Simulation summary

| Crystal | System | Theory | Remark | Shortest O–La bond length [angstrom] | Longest O–La bond [angstrom] | O–Si(ads) bond length [angstrom] |
|---|---|---|---|---|---|---|
| pristine hexagonal La2O3(0001) | surface O atom (bonded to 3 La, and to Si of the adsorbate; 0.5 Å above the adsorbate-free surface's top heavy atom) beside reacted SiH2Cl2 (split into ClH2Si (on La and O) and Cl (on La)), 0.83 nm⁻² coverage | r2SCAN+rVV10 | other products may be lower | 2.55 | 2.63 | 1.63 |